Within r²SCAN+D3(BJ), monoclinic C₆H₇N₃O₃ (P2₁/c) (+0.8% (001) biaxial strain) is found to have a hole eff. mass (directional harmonic avg.) of 5.235 m_e, an energy relative to the unstrained structure of 0.082 meV atom⁻¹ and an average in-plane stress (σ_xx + σ_yy)/2 (tensile > 0) of 0.258 GPa. monoclinic Sn₃SiS₄Se₄ (P2/m) (+1.5% (100) biaxial strain) was studied in r²SCAN+D3(BJ), where its hole eff. mass (directional harmonic avg.) equals 1.060 m_e, its energy relative to the unstrained structure equals 5.068 meV atom⁻¹ and its average in-plane stress (σ_xx + σ_yy)/2 (tensile > 0) equals 2.274 GPa. Within r²SCAN, Ag3CuY4Te8 (P-4) (on the lattice of Ag3CuIn4Te8) is found to have a hole eff. mass (directional harmonic avg.) of 1.976 m_e. Within LDA, cubic PbNiLuLi (F4̄3m) is found to have a hole eff. mass (directional harmonic avg.) of 0.229 m_e.